Computed values

Within SevenNet-0 (machine-learned potential), MoWRh3Co3 [P-4m2] is found to have a c44 of 77.66 GPa and a Hill-averaged Poisson ratio of 0.407.
ScZn3C2 [P6/mmm] was studied in PET-OMat-S (machine-learned potential), where its c44 equals 36.09 GPa.
Sn5Si3 [P3m1] was studied in GFN1-xTB (tight binding), where its c44 equals 14.03 GPa, its Hill-averaged Poisson ratio equals 0.377, its Vickers hardness predicted by an empirical model equals 2.597 GPa, its longitudinal wave speed c_L in a polycrystal equals 4.252 km/s, its transverse elastic wave velocity in the polycrystal equals 1.890 km/s and its Debye temperature derived from elastic moduli equals 206.2 K.
Co1 Cu1 Ni1 [P3m1] was studied in EAM (force field), where its c44 equals 60.00 GPa, its Hill-averaged Poisson ratio equals 0.302, its longitudinal wave speed c_L in a polycrystal equals 5.280 km/s, its transverse elastic wave velocity in the polycrystal equals 2.810 km/s and its Debye temperature derived from elastic moduli equals 417.0 K.
Pb2TeS [P4/mmm] was studied in SevenNet-l3i5 (machine-learned potential), where its c44 equals 10.91 GPa, its Hill-averaged Poisson ratio equals 0.289, its longitudinal wave speed c_L in a polycrystal equals 2.966 km/s, its transverse elastic wave velocity in the polycrystal equals 1.617 km/s and its Debye temperature derived from elastic moduli equals 170.0 K.
Within SevenNet-l3i5 (machine-learned potential), Cr1 O6 Pb2 Ti1 [P4/mmm] is found to have a c44 of 80.92 GPa.
Within PET-OMat-S (machine-learned potential), Fe1 Pd1 Si2 Ti1 [I-4m2] is found to have a c44 of 52.56 GPa, a Hill-averaged Poisson ratio of 0.342, a longitudinal wave speed c_L in a polycrystal of 6.204 km/s, a transverse elastic wave velocity in the polycrystal of 3.042 km/s and a Debye temperature derived from elastic moduli of 419.9 K.
TaSi4C5 [R3m] was studied in PET-MAD-S 1.6 (machine-learned potential), where its c44 equals 109.4 GPa, its Hill-averaged Poisson ratio equals 0.217, its longitudinal wave speed c_L in a polycrystal equals 8.664 km/s, its transverse elastic wave velocity in the polycrystal equals 5.207 km/s and its Debye temperature derived from elastic moduli equals 768.8 K.
Ba2 Cl2 Cs1 P1 [P-6m2] was studied in PET-OMat-S (machine-learned potential), where its c44 equals 9.54 GPa.
Within optB86b-vdW, fluorite-type PtGa2 [Fm-3m] is found to have a c44 of 25.36 GPa, a Hill-averaged Poisson ratio of 0.419, a longitudinal wave speed c_L in a polycrystal of 3.721 km/s, a transverse elastic wave velocity in the polycrystal of 1.391 km/s and a Debye temperature derived from elastic moduli of 180.4 K.
Within PET-OMAD-S (machine-learned potential), ZrSiC2 [R3m] is found to have a c44 of 23.77 GPa, a Hill-averaged Poisson ratio of 0.347, a longitudinal wave speed c_L in a polycrystal of 7.191 km/s, a transverse elastic wave velocity in the polycrystal of 3.482 km/s and a Debye temperature derived from elastic moduli of 492.8 K.
B1 InAs was studied in LDA, where its c44 equals 19.82 GPa, its Hill-averaged Poisson ratio equals 0.309, its longitudinal wave speed c_L in a polycrystal equals 4.124 km/s, its transverse elastic wave velocity in the polycrystal equals 2.169 km/s and its Debye temperature derived from elastic moduli equals 257.1 K. In experiments on InAs (F-43m), the Poisson's ratio is 0.28 (polycrystal), the longitudinal speed of sound is 4.2 km/s and the transverse speed of sound is 2.35 km/s. In experiments on InAs (sphalerite, F-43m), the Debye temperature is 249 K (0 K).
Within PBE, WAs2 [I4/mmm] is found to have a c44 of -9.70 GPa.
Within PET-MAD-S 1.6 (machine-learned potential), Cd3 S2 Se1 [I-4m2] is found to have a c44 of 22.04 GPa, a Hill-averaged Poisson ratio of 0.381, a longitudinal wave speed c_L in a polycrystal of 3.889 km/s, a transverse elastic wave velocity in the polycrystal of 1.707 km/s and a Debye temperature derived from elastic moduli of 192.6 K.
Within MACE-MPA-0 (machine-learned potential), Ir1 Ni1 Si4 [R-3m] is found to have a c44 of 38.98 GPa.
Al1 In2 Sb3 [I-4m2] was studied in PET-OMat-S (machine-learned potential), where its c44 equals 27.58 GPa, its Hill-averaged Poisson ratio equals 0.282, its Vickers hardness predicted by an empirical model equals 3.059 GPa, its longitudinal wave speed c_L in a polycrystal equals 3.648 km/s, its transverse elastic wave velocity in the polycrystal equals 2.009 km/s and its Debye temperature derived from elastic moduli equals 205.2 K.